Calculated properties

Q: What does DFT-r2SCAN give for Mo3Zn2N (space group No. 213)?
A: The rigidity modulus is 112 GPa and the Young's modulus is 292 GPa.

Q: What does DFT-r2SCAN give for ScMoB4 (space group P6/mmm)?
A: The rigidity modulus is 221 GPa and the Young's modulus is 512 GPa.

Task: estimate the r2SCAN+rVV10 result for Ta6S (space group No. 2).
Answer: rigidity modulus 80 GPa and Young's modulus 214 GPa

Task: estimate the r2SCAN+U result for La3MoO6 (space group No. 148).
Answer: rigidity modulus 39 GPa and Young's modulus 105 GPa

Q: What does DFT-r2SCAN give for Zr2Zn2In (space group P4/mbm)?
A: The rigidity modulus is 52 GPa and the Young's modulus is 136 GPa.

Q: What does DFT-r2SCAN give for FeSc17Ir6O36 (space group P1)?
A: The rigidity modulus is 64 GPa and the Young's modulus is 173 GPa.

Task: estimate the DFT-r2SCAN result for Zr5TaSi4 (space group No. 127).
Answer: rigidity modulus 103 GPa and Young's modulus 252 GPa

Q: What does r2SCAN+D4 give for AlB15Se16 (space group No. 8)?
A: The rigidity modulus is 35 GPa and the Young's modulus is 84 GPa.

Q: What does DFT-r2SCAN give for MnIr2 (space group No. 139)?
A: The rigidity modulus is 164 GPa and the Young's modulus is 397 GPa.

Q: What does DFT-r2SCAN give for Ba3Ag4Cd4 (space group No. 71)?
A: The rigidity modulus is 14 GPa and the Young's modulus is 38 GPa.

Q: What does DFT-r2SCAN give for HfPtAl (space group No. 189)?
A: The rigidity modulus is 47 GPa and the Young's modulus is 128 GPa.

Q: What does r2SCAN+rVV10 give for Li2BaTa2O7 (space group No. 139)?
A: The rigidity modulus is 86 GPa and the Young's modulus is 208 GPa.

Task: estimate the DFT-r2SCAN result for SmHf2Rh3 (space group No. 123).
Answer: rigidity modulus 41 GPa and Young's modulus 112 GPa

Task: estimate the DFT-PBEsol result for Zr4TlC3 (space group No. 194).
Answer: rigidity modulus 109 GPa and Young's modulus 268 GPa

Q: What does DFT-r2SCAN give for SrCu2O4 (space group No. 128)?
A: The rigidity modulus is 29 GPa and the Young's modulus is 76 GPa.

Task: estimate the r2SCAN+U result for Li4NpO5 (space group No. 87).
Answer: rigidity modulus 59 GPa and Young's modulus 145 GPa

Q: What does DFT-r2SCAN give for Ca2BeN2 (space group No. 14)?
A: The rigidity modulus is 38 GPa and the Young's modulus is 95 GPa.

Q: What does DFT-r2SCAN give for Cu2InO4 (space group No. 12)?
A: The rigidity modulus is 52 GPa and the Young's modulus is 135 GPa.

Q: What does DFT-r2SCAN give for Ti7Ta8VC16 (space group P-1)?
A: The rigidity modulus is 222 GPa and the Young's modulus is 533 GPa.

Q: What does r2SCAN+rVV10 give for Ga2TeS2 (space group Cc)?
A: The rigidity modulus is 26 GPa and the Young's modulus is 64 GPa.

Task: estimate the DFT-r2SCAN result for RuGa3 (space group No. 136).
Answer: rigidity modulus 71 GPa and Young's modulus 178 GPa

Task: estimate the DFT-r2SCAN result for BaCu2GeS4 (space group P3121).
Answer: rigidity modulus 34 GPa and Young's modulus 86 GPa

Task: estimate the r2SCAN+rVV10 result for La2GaTe (space group No. 166).
Answer: rigidity modulus 24 GPa and Young's modulus 62 GPa

Task: estimate the DFT-r2SCAN result for Mo3Ir5 (space group No. 38).
Answer: rigidity modulus 202 GPa and Young's modulus 508 GPa